{"formula": "BaMnFeP2", "sg": "I-4m2", "xc": "r2SCAN", "remark": "doubtful: the cells may be in different spin or electronic states, so their differences needn't come from the stated change", "unit-cell parameter a [Å]": 3.969, "unit-cell edge length c [Å]": 12.80, "calculated density [g cm⁻³]": 5.108, "mean nearest-neighbour (NN) spacing [Å]": 2.569, "average nearest-neighbor distance around Fe (CN = 4) [Å]": 2.361}
{"formula": "Si2Ge3C", "sg": "Imm2", "case": "at 10 GPa", "xc": "r2SCAN", "unit-cell parameter a [Å]": 3.570, "unit-cell parameter b [Å]": 10.85, "unit-cell edge length c [Å]": 5.104, "calculated density [g cm⁻³]": 4.806, "mean nearest-neighbour (NN) spacing [Å]": 2.088, "shortest C nearest-neighbour distance [Å]": 1.956}